First-principles data

1. LiTaN2 [I41/amd]: r2SCAN+rVV10 ρ 9.00 g cm⁻³, energy above the convex hull of competing phases -90 meV/atom, atomisation energy per atom 6.21 eV atom⁻¹
2. hexagonal KBaTl4 [P-6m2, No. 187]: DFT (r2SCAN) average volume per atom 34 Å³ per atom
3. ThSbSe2 [P-3m1]: r2SCAN+rVV10 ρ 6.21 g cm⁻³, energy above the convex hull of competing phases 137 meV/atom, atomisation energy per atom 5.03 eV atom⁻¹
4. cubic Ti2H [Pn-3m, No. 224]: DFT (r2SCAN) ρ 4.26 g cm⁻³, energy above the convex hull of competing phases 45 meV/atom, atomisation energy per atom 4.14 eV atom⁻¹, electronic DOS g(E_F) 0.72 per eV per atom